Calculated properties

LaScIn [P4/nmm], tin-on-indium substitution, substituted fraction x = 1/8 / LDA / electronic DOS in a window of about ±0.4 eV centered on the Fermi energy: 1.358 states/eV per atom
L12 TiPt$_{3}$ / OFR2 / electronic DOS in a window of about ±0.4 eV centered on the Fermi energy: 0.719 states/eV per atom
V5GaAl2 [I4/mmm] / r2SCAN / electronic DOS in a window of about ±0.2 eV centered on the Fermi energy: 0.767 states/eV per atom
β-Y2Si2O7 [C2/m], Sn substituting for Y, 1 in 6 / HSEsol / theoretical maximum gap around the Fermi energy: 3.142 eV / theoretical energy gap between occupied and unoccupied states: 1.276 eV / net spin magnetic moment per cell: 1 μB / largest on-site spin moment: 0.253 μB